First-principles data

gas-phase dissociative ionization e⁻ + Al(NEt2)3 → Al(NEt2)2 + NEt2⁺ (rearranged) + 2 e⁻; r²SCAN-D4//ωB97X-D3(BJ) (remark: not checked against measurements); 0 K thermochemical limit for the reaction 8.87 eV
gas-phase DEA reaction SiOI + e⁻ → SiO + I⁻; PBE0-D3(BJ)//ωB97X-D3(BJ) (remark: not checked against measurements); 0 K thermochemical limit for the reaction -2.15 eV
gas-phase dissociative ionization e⁻ + P(vinyl) → P + C2H3⁺ + 2 e⁻; B2GP-PLYP-D3(BJ)//ωB97X-D3(BJ) (remark: not checked against measurements); 0 K thermochemical limit for the reaction 12.12 eV
the gas-phase dissociative ionization e⁻ + RuF3(OH) → RuF2(OH) + F⁺ + 2 e⁻; CCSD(T)//ωB97X-D3(BJ) (remark: not checked against measurements; a ground state's spin is unsure); 0 K thermochemical limit for the reaction 20.82 eV